First-principles data

The magnesium–vacancy pair in cubic diamond (C) (charge -2, spin 1, about D3d symmetry) was studied in PBEsol on HSE06 geometries (remark: such values missed their lab check; not corrected for spin contamination), where its spin-spin contribution to the zero-field splitting D equals 812 MHz and its magnitude of the transverse zero-field splitting from dipolar spin-spin coupling alone equals 0.00 MHz.